{"compound": "K2ReI4Cl2", "space_group": "#139", "method": "PBE", "remark": "doubtful", "effective mass of electrons [m₀]": 0.96}